Task: estimate the HSE06 result for NaCaCoH6 in F-43m.
Answer: theoretical density 2.523 g/cm3, mean nearest-neighbour distance 1.742 Å, unit cell dimension a 6.959 Å and average nearest-neighbor distance at the 12-coordinate Ca site 2.469 Å

Task: estimate the SevenNet-l3i5 (machine-learned potential) result for CrIr2Ni9 in P4/mmm.
Answer: enthalpy of formation 0.0 eV/atom

Task: estimate the PBEsol result for yuanjiangite (SnAu).
Answer: unit cell dimension a 4.336 Å, lattice parameter c 5.538 Å, theoretical density 11.63 g/cm3, mean nearest-neighbour distance 2.815 Å and min. NN distance for Au 2.769 Å
In the lab, it shows a = 4.323, c = 5.517 Å (δ) and a density of 11.6 g/cm³ (NiAs type).

Task: estimate the PET-OMAD-S (machine-learned potential) result for In3GaTe3Se in Cm (ε = +1.5% along [010], all other strain components zero).
Answer: strain energy 1.263 meV atom⁻¹ and uniaxial stress (tension positive) 0.995 GPa

Q: What does PBEsol give for ordered Mg0.75Cd0.25S in P-43m?
A: The median energy of optical transitions is 6.446 eV.

Task: estimate the HSE06 result for ordered Si1.5Sn0.5C in P3m1 (at a pressure of 8 GPa).
Answer: density of electronic states g(E) within roughly 0.4 eV on either side of the Fermi level 0.087 states/eV per atom

Task: estimate the PBEsol result for Cs2AgAuS2 in P-6m2 (ordered P-6m2 structure with 50% unlike-atom pairs).
Answer: total energy with respect to the P-6m2 configuration with 0% unlike-atom pairs 3.269 meV atom⁻¹

Q: What does PET-OMAD-S (machine-learned potential) give for Ca3Zn3Hg in Imm2?
A: The incompressibility is 36 GPa.

Q: What does MACE-MPA-0 (machine-learned potential) give for MnNi2Ga3 in P4/mmm (remark: not the ground state)?
A: The elastic stiffness constant C44 is 74.55 GPa, the maximum zone-centre vibrational frequency of the computational cell is 205.6 cm-1, the νH is 0.376, the polycrystalline longitudinal sound velocity is 4.519 km/s, the vt (polycrystal) is 2.014 km/s and the elastic Debye temperature θD is 288.6 K.

Q: What does r2SCAN give for MgZnHg4S2Se4 in Cm?
A: The mean atomic volume is 27 Å³ per atom.

Task: estimate the EAM (force field) result for Fe3Cu2 in P-3m1.
Answer: Hill-averaged shear modulus GH 18.60 GPa, Hill Young's modulus EH 53.31 GPa, elastic stiffness constant C11 170.2 GPa, elastic stiffness constant C12 125.7 GPa, elastic stiffness constant C13 93.26 GPa and elastic stiffness constant C33 235.1 GPa

Task: estimate the r2SCAN result for ScInTe2 in R-3m.
Answer: incompressibility 34 GPa